[MACE-MPA-0 (machine-learned potential)] strontium calcium zinc oxide SrCa3Zn4O8 (Pm): bulk modulus = 72 GPa
[PBEsol+D3(BJ)] (100)-oriented InSbSe3 surface (Pnma), thickness t = 10.1 Å: EA = 4.88 eV
[DFT-r2SCAN] strontium chromium manganese fluoride SrCrMn2F8 (Cmmm) (remark: not the ground state): calculated E_gap = 0.96 eV
[DFT-r2SCAN] Ni-Al compound NiAl5 (P-3m1), (10-10) surface plane, thickness t = 9.8 Å: density of electronic states g(E) within roughly 0.2 eV on either side of the Fermi level = 0.429 states/eV per atom
[SevenNet-0 (machine-learned potential)] lanthanum germanide La4Ge3 (I-43d), Si_Ge center, 1/12 substitution: substitutional energy = 0.42 eV
[DFT-PBEsol] (001)-oriented Sr2O5I surface (C2), thickness t = 16.9 Å: work function Φ = 3.69 eV
[DFT-PBEsol] AgTl2I3 (R-3), Cl substituting for I (1-fold site), 1 in 18: substitutional energy = -0.26 eV
[PET-OMat-S (machine-learned potential)] Co-Ga-Al compound Co3Ga2Al (P4/mmm): bulk modulus = 172 GPa
[DFT-r2SCAN] calcium iridium gold germanide Ca2Ir3AuGe4 (P-4m2): lattice parameter a = 4.239 angstrom, lattice parameter c = 10.29 angstrom
[DFT-PBEsol] Zr3PtCu2Al3 (P31m), neutral Zr vacancy, 27-atom cell, from the pure elements: formation energy E_f = 3.84 eV
[DFT-HSE06] Ba-Ag-Ga-Al compound Ba2Ag3GaAl4 (P-4m2), Cu_Ag center (5-fold site), doped with 16.7% copper (remark: doubtful: the cells may differ in a second way, such as a distortion that only some of them made, so their differences needn't come from the stated change): density of electronic states g(E) within roughly 0.4 eV on either side of the Fermi level = 0.464 states/eV per atom
[DFT-PBEsol] palladium indium germanide Pd5InGe (P4/mmm), Au_Pd center (12-fold site), 1/20 substitution: substitutional energy = 0.07 eV
[DFT-PBEsol] copper bismuth oxide CuBiO3, film with its surfaces parallel to the (100) planes, about 10 Å thick, orientation given in the ordered crystal's axes, with arsenic in place of the outermost bismuth: EA = 6.44 eV
[DFT-PBEsol] Sr-Bi compound Sr3Bi2 (P-3m1), (11-20) surface plane, thickness t = 11.2 Å: specific surface energy = 0.52 J/m2
[r2SCAN+rVV10] ScHf2Fe9 (R-3m), neutral Hf-on-Fe antisite (site 2 of 3), 36-atom cell, from the pure elements (remark: doubtful: it includes the strain energy of another functional's geometry): formation energy E_f = 0.78 eV
[DFT-r2SCAN] BaNi4Ga6 (P-6m2): lattice parameter a = 7.043 angstrom, lattice parameter c = 4.008 angstrom